Computed values

## the reaction SiHCl2* → SiHCl* + Cl* on Ru(0001)
optB88-vdW//rev-vdW-DF2 results
remark: not checked against measurements
ΔE of reaction with adsorbates at infinite separation: -0.58 eV